Simulation summary

DFT-r2SCAN run on substitutional Cu on Ni sites at the NiAl(110)/3C-SiC(111) interface (Si-terminated SiC), solute occupying an Ni site 1.1 Å from the interface plane, one per 1.16 nm², surface cells matched 10:14, rotated by 10.9°, SiC strained 1.4% and -0.6% (remark: not checked against measurements; an idealized interface, with no sites tried inside the SiC) finished: segregation energy E_seg (zero: solute substituting in bulk NiAl, negative: bound) = -0.21 eV
RPBE run on Ru substituting for Al at the coincidence interface of NiAl(110) with N-terminated wurtzite AlN(000-1), A = 0.93 nm² per solute, coincidence lattice of 8:11 surface meshes, azimuthal rotation 12.4°, AlN strained by 3.7% and -2.7% (remark: not checked against measurements; an idealized interface, with no sites tried inside the AlN) finished: solute binding energy at the most stable site relative to a substitutional site in bulk NiAl, negative if bound = -0.67 eV
DFT-r2SCAN run on Ti substituting for Al at the Σ7 (321)[-111] symmetric tilt grain boundary in CsCl-type NiAl, substituting on the most open Al site, one solute atom per 0.92 nm² (remark: not checked against measurements) finished: segregation energy E_seg (zero: solute substituting in bulk NiAl, negative: bound) = -0.35 eV